DFT (r2SCAN) predicts that an O atom (bonded to 2 In and 1 Ga; 3.68 Å from the defect) at interstitial H (charge -1; as a hydroxyl; nearest metals In at 2.6 Å, In at 2.6 Å, In at 2.6 Å, In at 2.8 Å and In at 3.1 Å) in amorphous indium gallium oxide with an atomic In:Ga ratio of 3:1 (remark: such values missed their lab check; a learned potential made the glass; it may ionize in a larger cell; metals trap two of the electrons, and in HSE06 such forms are almost never as stable as charge +1; includes a lasting rearrangement of the glass) has a ¹⁷O NMR quadrupolar coupling parameter C_Q of 4.76 MHz and an electric field gradient asymmetry parameter of 0.11.
LDA on r2SCAN+rVV10 geometries gives a substrate-free GeO₂ film (tetragonal rutile, P42/mnm) with (101) orientation and 7 layers of cations (bare) (remark: not checked against measurements) a surface formation energy (mean of both faces) of 1.94 J/m2, an energy relative to bulk rutile (P42/mnm) of 401.4 meV per cation and a vacuum-level difference ΔE_vac between the two sides (absolute value) of 0.01 eV.
r2SCAN + spin-orbit coupling gives tetragonal SrRu₂P₂ (space group I4/mmm) (r2SCAN structure) a ⟨vF⟩ of 5.97 ×10⁵ m/s.
ωB97X-D3(BJ) gives the transition state of the gas-phase protolysis Pt(MeCp)(CH3)3 + N2H4 → Pt(NH2NH)(CH3)3 + MeCpH (singlet path; MeCpH: 1-methylcyclopentadiene) a d(Pt–C) of the breaking bond of 2.42 Å, a Mayer bond order (MBO) of the Pt–C bond being broken of 0.59, a d(H–N) of the breaking bond of 1.67 Å, a Mayer bond order (MBO) of the H–N bond being broken of 0.16, a d(Pt–N) of the forming bond of 2.08 Å and a MBO of the forming Pt–N bond of 0.67.
HSE06 + Boltzmann transport with a constant mean free path gives Rb2SbBr6 (space group Fm-3m) (r2SCAN structure) (remark: the same calculation in r2SCAN missed its lab check; without dispersion, so weakly bound layers or chains may lie too far apart) a Hall carrier concentration nH at 295 K (from the magnitude of the mean RH) of 1.09 ×10²² cm⁻³ and a Hall mobility per nm of mean free path at 295 K of 0.880 cm²/(V s).
DFT (r2SCAN) predicts that an O atom (bonded to 3 In and 1 Zn; 3.89 Å from the defect) at an O vacancy (charge +2; the missing O was bonded to 1 In, 1 Ga and 1 Zn; nearest metals In at 2.6 Å, Zn at 2.9 Å and Zn at 3.4 Å) in a-InGaZnO₄ (low density, 5.24 g/cc) (remark: not checked against measurements; a learned potential made the glass; includes a lasting rearrangement of the glass; without the cell's charged background, about 0.2 eV higher per unit of positive charge; with the core hole its sign may differ) has an O 1s binding energy shift without final-state effects, relative to the O average in the defect-free film of -0.19 eV and a change in the atom's initial-state O 1s binding energy on introducing the defect of 0.09 eV.
ωB97X-D3(BJ) predicts that gaseous SiH(OMe)2 (name: hydridodimethoxosilicon) has a lowest net spin population on one methoxy moiety from Hirshfeld partitioning of 0.10 and a highest Hirshfeld spin population among the individual methoxo ligands of 0.11.
LAK + Boltzmann transport with a constant mean free path gives kotulskite (PdTe) (space group P6₃/mmc) (r2SCAN structure) (remark: the same calculation in r2SCAN missed its lab check; the mean Hall coefficient's sign depends on the scattering that is assumed) an ordinary Hall coefficient for B ∥ a and ωcτ ≪ 1 at 295 K (RH < 0 for electrons) of -0.686 ×10⁻¹⁰ m³/C, a low-field ordinary Hall coefficient RH at 295 K for B ∥ c of -3.67 ×10⁻¹⁰ m³/C and an ordinary Hall coefficient R0 in the weak-field limit at 295 K, averaged over directions (negative for electron-like carriers) of -1.68 ×10⁻¹⁰ m³/C.
DD-r2SCAN gives Cr on Ga's site in zinc-blende GaAs (space group F-43m) (net spin 2 μB at charge +1 and 3 μB at charge 0) (remark: may be a broken-symmetry spin state; such values missed their lab check) a ΔE_rel at q = +1, initial geometry q = 0 of 0.13 eV, a Huang–Rhys factor S for relaxation in charge state +1 from the geometry of charge state 0 of 9.8, an effective mode energy in charge state +1, one-dimensional +1/0 configuration coordinate of 12 meV, a ΔE_rel at q = 0, initial geometry q = +1 of 0.14 eV, a Huang–Rhys factor S for relaxation in charge state 0 from the geometry of charge state +1 of 10 and an effective mode energy in charge state 0, one-dimensional +1/0 configuration coordinate of 13 meV.
r2SCAN+rVV10 predicts that polar Pca2₁ HfO₂ containing Sr on 3.12% of cation sites together with compensating O-site vacancies on 1.56% of O sites ((111) film at +1% biaxial strain, one quasi-random Hf31SrO63 cell, uniform polarization reversal with oxygen crossing the cation planes, through Pbcm) has a mean anion displacement relative to the cations of 0.708 Å and an average dynamical charge per anion along the switching path of -2.04 e.
HSE06 on r2SCAN geometries gives an O atom (neighbours Ga at 1.84 Å (which has 4 O), In at 2.12 Å (5 O), In at 2.20 Å (5 O); 2.53 Å from the defect) at an O vacancy (charge +1; the missing O was bonded to 2 In and 1 Ga; nearest metals In at 1.9 Å, In at 2.0 Å, Ga at 2.3 Å, Ga at 3.6 Å and Ga at 3.6 Å) in amorphous indium gallium oxide with an atomic In:Ga ratio of 1:1 (remark: not checked against measurements; a learned potential made the glass; this form is never the stable one in HSE06) a ¹⁷O isotropic hyperfine coupling constant of -50.5 MHz, a smallest-magnitude principal component of the oxygen-17 hyperfine interaction of -42.4 MHz, a principal value of A(¹⁷O) with the second-largest magnitude of -42.8 MHz and a ¹⁷O hyperfine coupling Azz (largest-magnitude principal value) of -66.2 MHz.
PBEsol (partly with r2SCAN force constants) + T-matrix and Boltzmann transport predicts that hafnium vacancies in monoclinic HfO₂ (charge -4, no free-carrier scattering, 1e20 defects/cm³) (remark: the same calculation in r2SCAN missed its lab check on dopants that give free carriers; the defect's scattering is probably a little low; the change in the bonds probably reaches beyond the atoms calculated; the host's anharmonic force constants fit less well than usual; a lower structure may have been missed; this charge state may not be the stable one) has a mode-averaged phonon-defect scattering rate at ν = 1.5 THz of 36 ns⁻¹, a mode-averaged phonon-defect scattering rate at ν = 2 THz of 120 ns⁻¹, a mode-averaged phonon-defect scattering rate at ν = 3 THz of 140 ns⁻¹, a mode-averaged phonon-defect scattering rate at ν = 4 THz of 120 ns⁻¹, a mode-averaged phonon-defect scattering rate at ν = 6 THz of 140 ns⁻¹ and a mode-averaged phonon-defect scattering rate at ν = 8 THz of 160 ns⁻¹.
hybrid DFT (HSE06) gives N_O in a-Ga₂O₃ (at an O site originally bonded to Ga at 1.86 Å, Ga at 1.89 Å, Ga at 1.96 Å) (remark: a learned potential made the glass; not checked against measurements, and a related check on crystals missed; one site in one model) a transition level (+1/−1) above Ev of 1.79 eV.
TASK on r2SCAN+rVV10 geometries gives a ferroelectric Pca2_1 Hf₀.₅Zr₀.₅O₂(111) film sandwiched between Mo-terminated MoN(0001) electrodes under short-circuit conditions (6 cation planes thick, ordered alloy, NiAs-type MoN strained to fit the film, abrupt single-domain model, polarization counted from cubic fluorite) (remark: the same calculation in HSE06 missed its lab check; the electrode is strained by up to 5.4%) an n-type Schottky barrier with polarisation pointing away from the interface of 1.74 eV, a Schottky barrier for electrons ΦBn (P toward the contact) of 1.43 eV, an EF − EV at the interface that the polarisation points away from of 3.58 eV and a hole SBH at the interface on the head side of the polarization vector of 3.88 eV.
r2SCAN+rVV10 predicts that sphalerite-type Al₀.₆₇Sc₀.₃₃N with Lu occupying 12.5% of the cation sublattice (stress-free, one quasi-random Al26Sc16Lu6N48 cell) (remark: not checked against measurements) has a lattice constant a of 4.620 Å.
DFT (r2SCAN) predicts that an O atom (of a hydroxyl; neighbours Zn at 1.93 Å (which has 4 O), Zn at 2.01 Å (4 O); H at 0.970 Å; 0.97 Å from the defect) at interstitial H (charge +1; as a hydroxyl; nearest metals Zn at 2.5 Å, Zn at 2.7 Å, Zn at 2.8 Å, Ga at 2.8 Å and Ga at 3.1 Å) in amorphous gallium zinc oxide with an atomic Ga:Zn ratio of 1:2 (remark: not checked against measurements; a learned potential made the glass; includes a lasting rearrangement of the glass; without the cell's charged background, about 0.2 eV higher per unit of positive charge; with the core hole its sign may differ) has an O 1s binding energy shift without final-state effects, relative to the O average in the defect-free film of -0.14 eV and a change in the atom's initial-state O 1s binding energy on introducing the defect of 0.38 eV.